## amorphous InGaZnO4 of low density (5.53 g/cm³), O atom (bonded to 1 In, 2 Ga and 1 Zn at 1.85 to 2.28 Å), defect-free, quenched sample 3
HSE06 on r2SCAN geometries results
remark: such values missed their lab check; a learned potential made the glass
NQCC C_Q for ¹⁷O: -2.26 MHz

## Os [P63/mmc], free-standing 0.69 nm thick (11-20) film, 5 atomic layers, 300 K, current along [0001]
RPBE on rescaled r2SCAN geometries results
remark: not checked against measurements
ballistic conductance per width G/W at -0.2 eV relative to the Fermi level: 11.7 G₀/nm
ballistic conductance per width G/W at -0.1 eV relative to the Fermi level: 12.1 G₀/nm
ballistic conductance per width G/W at +0.1 eV relative to the Fermi level: 11.0 G₀/nm
ballistic conductance per width G/W at +0.2 eV relative to the Fermi level: 11.5 G₀/nm

## Sn(NMe2)4 adsorbed on bare NiAl(110), molecular adsorbate, areal density 1.08 nm⁻²
r2SCAN+rVV10 results
remark: partly dissociated, with a bond stretched by over 18%
Q_Bader(adsorbate), net: -1.26 e
work function shift upon adsorption: -1.42 eV

## tetragonal ZrO2:Mg,Nb (P42/nmc, 3.12% Mg and 6.25% Nb relative to all cations), zero external stress, random alloy modelled by one Zr29Nb2MgO64 SQS
GGA-PBEsol results
remark: not checked against measurements
direction-averaged optical permittivity: 5.60

## rutile TiO2 with 2 Al for Ti and 1 O vacancy in 8 formula units, lowest arrangement found, (110) film clamped to the lattice of SnO2, space group P1, the ideal rutile cell's axes a ≤ b
GGA-PBEsol results
remark: the same calculation in PBEsol on the r2SCAN+rVV10 structure missed its lab check
a-axis high-frequency permittivity ε∞: 5.11
ε∞ (E ∥ b): 5.37
ε∞ (E ∥ c): 5.78

## substrate-free film of 7 cation planes cut parallel to (110) from a halite-type ZnO crystal (Fm-3m), clean slab
r2SCAN+rVV10 results
remark: not checked against measurements; it may have no barrier to the lower form; only metastable
σ_surf along the 3.01 Å cell vector (tension-positive convention): -2.39 N/m
surface stress perpendicular to the 3.01 Å cell edge (tensile positive): 6.94 N/m
absolute in-plane shear surface stress parallel to the 3.01 Å cell edge: 0.01 N/m

## rutile-structured TiO2 with Ti-site Zr substitution (1 in 8 f.u.), (110) film at +2% biaxial strain, space group Cm, the ideal rutile cell's axes a ≤ b, single domain at 0 K and fixed strain
GGA-PBEsol results
remark: the same calculation in r2SCAN+rVV10 missed its lab check; functionals disagree on how polar it is; for one orientation of the dopants; the cell is polar, so this may be a frozen ferroelectric's response; undoped rutile TiO2 comes out much too soft
mean static relative permittivity: 159
total (electronic + ionic) out-of-plane dielectric constant: 99.9
static dielectric constant ε0 in the a direction: 99.0
static dielectric constant along b: 99.0
static permittivity parallel to the c axis: 279

## the aqueous cleavage of the Zr-O bond of Zr(OH)3-OZr(OH)3 (a cluster model of ZrO2) by HF2⁻, 3 further explicit waters, etchant at 1 mol/L, a path on which the metal first binds the new group
ωB97M-V/SMD//B3LYP-D4 results
remark: this method missed its lab check; the metal has fewer neighbors than in many solids, so may react far more easily than its film; the metal may hold too few waters; ωB97M-V's barriers on metals are below measured ones; forms with a further bridge, which can be much lower, were left out
gas-phase electronic contribution to the activation free energy at 25 °C: 71.3 kJ/mol
continuum solvation term of the activation Gibbs energy ΔG‡ at 25 °C: -10.8 kJ/mol
ΔZPE‡ at 25 °C: -7.6 kJ/mol
thermal enthalpy contribution to ΔG‡ at 25 °C: 0.3 kJ/mol
entropic barrier −TΔS‡ at 25 °C: -1.7 kJ/mol

## shorted metal-ferroelectric-metal structure of Pca2_1 Hf0.5Zr0.5O2(001) with Mo(110) as top and bottom electrodes, 8 cation planes thick, ordered alloy, bcc Mo strained to fit the film, single domain, polarization counted from cubic fluorite, with Si in place of all the outermost cations at its top interface, polarized toward the top interface, planes counted from the interface that the polarization points away from
r2SCAN+rVV10 results
remark: not checked against measurements; an interface reacted
layer-resolved out-of-plane cation–anion polar shift (cation layer 2): 0.25 angstrom
layer-resolved out-of-plane cation–anion polar shift (cation layer 3): 0.26 angstrom
layer-resolved out-of-plane cation–anion polar shift (cation layer 4): 0.26 angstrom
layer-resolved out-of-plane cation–anion polar shift (cation layer 5): 0.27 angstrom
layer-resolved out-of-plane cation–anion polar shift (cation layer 6): 0.27 angstrom
layer-resolved out-of-plane cation–anion polar shift (cation layer 7): 0.29 angstrom

## amorphous In-Ga-Zn-O (In:Ga:Zn = 2:1:2), O atom (neighbours Ga at 2.01 Å (which has 5 O), In at 2.09 Å (3 O), In at 2.23 Å (6 O), In at 2.49 Å (6 O); 3.33 Å from the defect) at an O vacancy holding one H (charge 0; as H on metal; the missing O was bonded to 2 In and 1 Ga; nearest metals Ga at 1.6 Å, In at 1.8 Å, In at 3.2 Å, Ga at 3.2 Å and Zn at 3.5 Å)
r²SCAN results
remark: not checked against measurements; a learned potential made the glass; this form is never the stable one in HSE06
¹⁷O isotropic hyperfine coupling constant: -34.7 MHz
smallest-magnitude ¹⁷O A-tensor principal component: -24.9 MHz
¹⁷O hyperfine coupling Ayy (intermediate-magnitude principal value): -25.2 MHz
oxygen-17 principal hyperfine parameter A of largest magnitude: -54.0 MHz

## gas-phase dissociative attachment (e + Ga(OH2) → H2O + Ga⁻)
CCSD(T)//ωB97X-D3(BJ) results
remark: not checked against measurements; an atom's spin-orbit lowering may be too small
0 K thermochemical threshold energy: -0.10 eV

## TiI4 on N/Ti-terminated TiN(100)
r2SCAN+rVV10//rev-vdW-DF2 results
remark: the same calculation in rev-vdW-DF2 missed its lab check; an adsorbed state has a lower form, perhaps behind a barrier
adsorption energy E_ads (negative = bound): -2.62 eV
formation energy, ΔE_form, using solid Ti, HI gas and H2 gas as references: -7.39 eV

## clean RuAl(110), surface Ru atom (bonded to 6 Al and 4 Ru, and to O of the adsorbate; level with the adsorbate-free surface's top heavy atom) beside intact adsorbed EtCOOH, coverage 1.00 × 10¹⁴ cm⁻²
RPBE ΔSCF on r2SCAN+rVV10 geometries results
remark: its lab check passed, but had no case like this; its calibration, in a metal, may not carry over
Ru 3d5/2 core-level binding energy relative to EF (calibrated against one experimental peak): 278.70 eV

## adlayer of acac on Ru/Si-terminated CsCl-type RuSi(110), 0.97 nm² cell, acac: acetylacetonate
rev-vdW-DF2 results
work function Φ at 1.0 nm⁻²: 4.09 eV
Δq_Bader per adsorbate (mean, negative for electron gain) at 1.0 nm⁻²: -0.98 e
work function Φ at 2.1 nm⁻²: 4.20 eV
Δq_Bader per adsorbate (mean, negative for electron gain) at 2.1 nm⁻²: -1.58 e
work function Φ at 3.1 nm⁻²: 2.81 eV
Δq_Bader per adsorbate (mean, negative for electron gain) at 3.1 nm⁻²: -1.05 e

## SiBr3Cl_ads → SiBr2Cl_ads + Br_ads on silicon-terminated NbSi2(10-12)
harmonic transition-state theory on RPBE//rev-vdW-DF2 results
remark: the reactant is unbound in this method, so this means little
log10 k_fwd (s⁻¹) at 200 °C: 6.9
log10 k_fwd (s⁻¹) at 300 °C: 7.9
log10 k_fwd (s⁻¹) at 400 °C: 8.6

## dissociative electron capture by gaseous AsO2I to give AsO2 + I⁻
CCSD(T)//ωB97X-D3(BJ) results
remark: not checked against measurements
0 K thermochemical threshold energy: -1.38 eV